tetragonal ScAg5Si (No. 123) by DFT-LDA -> average DOS within approximately ±0.2 eV of the Fermi level 0.511 states/eV per atom
Ge3Si2C (P3m1), +1% biaxial strain in the (10-10) plane by GGA-PBEsol -> lowest q = 0 optical phonon frequency ν_opt (minus sign if imaginary) 70.51 cm⁻¹